Computed values

Compound, Space group, Case, Functional, Result
Si11Sn, "P3m1, trigonal", (0001) in-plane biaxial strain of -2.25%, PBEsol, DOS near E_F (about ±0.4 eV) 0.096 states/eV per atom; ΔE vs. the undeformed cell 14.08 meV atom⁻¹; direction-averaged in-plane stress σ_ip (positive for tension) -4.774 GPa
As2LaRu2, "I4/mmm, tetragonal", -, r²SCAN, DOS near E_F (about ±0.2 eV) 0.486 states/eV per atom